DFT results

With transition-state theory on optB88-vdW//r2SCAN+rVV10, we obtain for the reaction [C7H5O]* + MoCl5 → Cl* + [C7H5O]MoCl4* at a full inhibitor layer of benzaldehyde (bound by benzaldehyde → C7H5O* + ½ H2; 2.0 per nm²) on bare W(110) slab (surface cell area 1.48 nm², p = 10 Pa) (remark: not checked against measurements; the product can fall back, so it assumes a further step that takes 1 s; with estimated vibrations) a lg(r_net / s⁻¹) per site, competing pathways excluded, T = 250 °C of 1.1, a lg(r_net / s⁻¹) per site, competing pathways excluded, T = 400 °C of 0.2 and a lg(r_net / s⁻¹) per site, competing pathways excluded, T = 550 °C of -2.3.
Calculations on Mo at an interstitial site in gamma-indium monoselenide with HSE06 hybrid DFT (remark: a lower state may be missing; this method missed its lab check on levels) yield an emission FWHM at 300 K for hole capture in charge state +1 of 0.23 eV.
With r2SCAN-D4//ωB97X-D3(BJ), we obtain for the gas-phase dissociative electron attachment e⁻ + Co(OMe) → Co + OCH3⁻ (remark: not checked against measurements; a ground state's spin is unsure) a thermochemical onset at 0 K of 1.52 eV.
With transition-state theory on ωB97M-V//r2SCAN+rVV10, we obtain for the reaction C4H4N* + H* → pyrrole at a full inhibitor layer of pyrrole (bound by pyrrole + OH* → C4H4N* + H2O; 2.7 per nm²) on amorphous Al2O3 film surface with an areal OH density of 7.2/nm² (simulation cell cross-section 1.11 nm²) (remark: r2SCAN+rVV10 missed its lab check on layers' densities and losses; one patch of a glass that a learned potential made; the slab has a lower form) an Arrhenius activation energy for the forward reaction (250 °C) of 0.60 eV, a decadic logarithm of the rate constant for the forward step in s⁻¹ at 250 °C of 7.3, a log k_b (base 10, backward reaction, s⁻¹) at 250 °C of 5.4, an activation energy from the local Arrhenius slope for gaseous product desorption at 250 °C of 0.54 eV and a base-10 logarithm of the product desorption rate constant in s⁻¹ at 250 °C of 10.6.
With rev-vdW-DF2, we obtain for Rh(CH2CHCCH2)Cp adsorbed on Rh(111) a shortest adsorbate-surface Rh-Rh bond length of 2.57 Å, a shortest C–Rh bond length between adsorbate and surface of 2.11 Å, a length of the longest Rh-C bond within the adsorbed species of 2.25 Å and a longest C-C bond length in the adsorbate of 1.47 Å.
Calculations on C trapped at a vacancy of Ti in Ti2N [P42/mnm] (C next to 6 Ti and 1 N) with r2SCAN+rVV10 on rescaled r2SCAN geometries (remark: not checked against measurements; the lowest interstitial has a host atom off its site, which may take a high barrier to reach; in the undisturbed crystal it would dissolve less, bind to vacancies much more strongly and perhaps move faster) yield an interstitial C–vacancy binding energy without zero-point correction (positive = attractive) of 0.16 eV and a zero-point-corrected vacancy binding energy E_bind of interstitial C (ZPE from r2SCAN, positive when binding is favorable) of 0.16 eV.
Calculations on the reaction Ti(CH3CH(CH3)O)* → Ti* + CH3CH(CH3)O* on Al-terminated γ-TiAl(110) with harmonic transition-state theory on optB88-vdW//rev-vdW-DF2 (remark: the same calculation in rev-vdW-DF2 missed its lab check on barriers) yield a log10 k_f(200 °C) in s⁻¹ of 1.7, a log10 k_f(300 °C) in s⁻¹ of 3.7, a log10 k_f(400 °C) in s⁻¹ of 5.0 and a log10(k_rev/s⁻¹) at 300 °C, per site at unit coverages of 9.2.
With r2SCAN+rVV10//rev-vdW-DF2, we obtain for AlH(CH3)2Cl* dissociation to Al(CH3)2Cl* + H* on the CoAl(110) surface exposing both Al and Co (remark: this method puts whole depositions too far uphill; the slab's lower magnetic state isn't used) a Δ_rE for separately adsorbed species of -0.29 eV.
With HSE06+D3(BJ), we obtain for a non-bridging O bonded to one Al near the a-Al2O3/1L MoS2 interface (0.3 Å into the a-Al2O3 from interface 2) (remark: one site in one model; a metastable level; includes a wider rearrangement of the stack; the carrier is trapped on other atoms nearby; not converged with the cell's size; this method missed its lab check; includes rebonding) a vertical level above valence band of monolayer MoS2 (charge 0 to +1) of 1.10 eV, an energy gained by relaxing the defect in charge state +1 from the geometry of charge state 0 of 0.68 eV and a mass-weighted structural difference between the equilibrium geometries in charge states +1 and 0 of 21.5 amu^½ Å.
Calculations on Mg at the Si position complexed with a vacant N site in beta-silicon nitride (N site type: 3 × Si at mean 1.74 Å, spin polarization 1 μB at q = -2 and 0 μB at q = -3) with HSE06 hybrid DFT (remark: the pair isn't bound at some charges) yield a (2-/3-) defect level above the top of the valence band of 4.84 eV and a (2-/3-) defect level below the bottom of the conduction band of 0.92 eV.
With HSE06 + Boltzmann transport with a constant mean free path, we obtain for AlB2-type HfB2 [P6/mmm] (r2SCAN structure) (remark: the same calculation in r2SCAN missed its lab check) a weak-field ordinary Hall coefficient at 295 K with the magnetic field along the a axis of -16.0 ×10⁻¹⁰ m³/C, a R_H (ordinary, B → 0, B ∥ c, T = 295 K, negative if electron-like) of -9.62 ×10⁻¹⁰ m³/C and an orientationally averaged weak-field ordinary Hall coefficient at 295 K of -13.9 ×10⁻¹⁰ m³/C.
Calculations on the F_O defect in amorphous InGaZnO4 (original O-site coordination: Ga, Zn and In at 1.86, 1.97 and 2.21 Å, respectively) with HSE06 hybrid DFT (remark: a learned potential made the glass; not checked against measurements; one site in one model; includes a lasting rearrangement of the glass) yield a (1+/1-) defect level below the bottom of the conduction band of -0.81 eV.